Computed values

| Formula | Case | Functional | Remark | Result |
|---|---|---|---|---|
| H interstitial near the interfaces of HfO2 on SiO2 on Si(110) | 0.1 Å into the Si from interface 1, the upper (110) face of Si against SiO2, bonded to 1 O at charge +1, bonded to 1 Si at charge -1, Fermi level at the VBM of Si, against H2 molecules | HISS | one site in one model; not checked against measurements | formation energy (charge -1) 2.42 eV |
| O_i near the a-HfO2/a-InGa3Zn2O8 interface | in a-HfO2 0.7 Å from interface 1, bound to 1 O at charge +2, to 2 Hf + 2 Zn at charge -2, Fermi energy at the a-InGa3Zn2O8 valence-band edge, against the isolated O2 molecule | DFT (r2SCAN) | one site in one model; its depth differs with its charge; not checked against measurements | formation energy (charge +1) 0.06 eV |
| CH2C(C)O adsorbed on Al/Cu-terminated η2-CuAl(001) (axes b < c < a) | - | rev-vdW-DF2 | this method missed its lab check | formation energy (against CH4(g), H2O(g) and H2(g)) 2.91 eV |
| interstitial O in amorphous In-Ga-Zn-O with an In:Ga:Zn atomic ratio of 2:1:2 | at a site where it rests at charge 0 as a peroxide ion, with O bonded to Ga at 1.93 Å, In at 2.32 Å, In at 2.50 Å, and O bonded to Ga at 1.99 Å, Zn at 2.05 Å, Fermi level at the conduction band minimum, against ½O2 | DFT (r2SCAN) | a learned potential made the glass; not checked against measurements, and a related check on crystals missed; a single hole may be bound too weakly; one site in one model; includes a lasting rearrangement of the glass | formation energy (charge -1) 0.27 eV |
| Hf(NH2)Cp2 adsorbed on Hf/N-terminated HfN(100) | - | rev-vdW-DF2 | this method missed its lab check | formation energy (against Hf(s), CH4(g), NH3(g) and H2(g)) 7.33 eV |
| cyclo-CH(SiCl)CHCHCHCH adsorption structure on Ti5Si3(0001) with Si/Ti surface termination | - | RPBE//rev-vdW-DF2 | the same calculation in rev-vdW-DF2 missed its lab check; the program warned about an electronic state; some starts fell apart, so it may be short-lived | formation energy (against HCl(g), SiH4(g), CH4(g) and H2(g)) 5.45 eV |
| CHOH(ads) on Rh(111) with an initial EtCp coverage of 1.9 per nm² | surface cell area 1.57 nm² | RPBE//rev-vdW-DF2 | the same calculation in rev-vdW-DF2 missed its lab check on clean surfaces | formation energy (against CH4(g), H2O(g) and H2(g)) 1.80 eV |
| interstitial O in amorphous In-Ga-Zn-O with an In:Ga:Zn atomic ratio of 2:3:1 | site hosting a peroxo group at defect charge 0, one O neighboring Ga at 1.97 Å and In at 2.33 and 2.57 Å, its partner In at 2.28 and 2.43 Å, Fermi level at the bottom of the conduction band, with respect to 1/2 O2 | DFT (r2SCAN) | a learned potential made the glass; not checked against measurements, and a related check on crystals missed; a single hole may be bound too weakly; one site in one model | formation energy (charge -1) -0.21 eV |
| SiH3SiHSiH3 on the Si-terminated (10-12) surface of TaSi2 precovered with 15.7 F/nm² | surface cell area 1.53 nm² | r²SCAN+rVV10//rev-vdW-DF2 | the same calculation in rev-vdW-DF2 missed its lab check on clean surfaces; the surface itself rearranges; the layer rearranges into a lower form than its reference; the search may have missed a lower arrangement of the layer; may include a further rebuilding of the surface | formation energy (against SiH4(g) and H2(g)) 0.18 eV |
| substitutional N on the O site near the Si3N4 surface covered with SiO2 | 1.4 Å into the amorphous SiO2 from interface 2, at a site bonded to 2 Si, Fermi level at the VBM of amorphous Si3N4, against N2 molecules and O2 molecules | HISS | one site in one model; not checked against measurements | formation energy (charge +1) 4.68 eV; formation energy (charge 0) 5.18 eV; formation energy (charge -1) 6.95 eV |
| SiH3 adsorbed on Si-terminated IrSi(011) (axes b < a < c) precovered with 4.4 PF3 per nm² | surface cell area 1.57 nm² | optB88-vdW//rev-vdW-DF2 | the same calculation in rev-vdW-DF2 missed its lab check on clean surfaces; an adsorbed state may be short-lived | formation energy (against SiH4(g) and H2(g)) -0.43 eV; change in adsorption energy from the clean surface (positive if weaker) 0.84 eV |
| Ir(cod)Cp adsorbed on Ir(211) precovered with 7.7 NH per nm² | 1.82 nm² cell, cod: 1,5-cyclooctadiene | RPBE//rev-vdW-DF2 | the same calculation in rev-vdW-DF2 missed its lab check on clean surfaces | formation energy (against Ir(cod)Cp(g)) 2.49 eV; change in adsorption energy from the clean surface (positive if weaker) 3.77 eV |
| interstitial H atom near the interface of In0.5Ga0.5As strained in-plane to InP(001) | 3.1 Å into the In0.5Ga0.5As from interface 1, bonded to 1 As at charge +1, bonded to 1 Ga at charge -1, Fermi level at the VBM of In0.5Ga0.5As, against H2 molecules | DFT (r2SCAN) | one site in one model; not checked against measurements | formation energy (charge +1) 0.80 eV; formation energy (charge 0) 1.62 eV |
| CH2 adsorbed on Ru(0001) precovered with 5.9 Cl per nm² | 1.02 nm² cell | rev-vdW-DF2 | this method missed its lab check on clean surfaces | formation energy (against CH4(g) and H2(g)) 0.72 eV; change in adsorption energy from the clean surface (positive if weaker) 0.31 eV |
| CH3CC on Al-terminated D0₂₃-ZrAl3(110) | - | rev-vdW-DF2 | this method missed its lab check | formation energy (against CH4(g) and H2(g)) 3.51 eV |
| Co(CH3N(CH2)CH2CH2N(CH3)CH3) adsorbed on Al/Co-terminated CoAl(110) precovered with 2.2 I per nm² | surface cell area 0.91 nm² | rev-vdW-DF2 | this method missed its lab check on clean surfaces | formation energy (against Co(s), CH4(g), NH3(g) and H2(g)) 5.18 eV; change in adsorption energy from the clean surface (positive if weaker) -0.04 eV |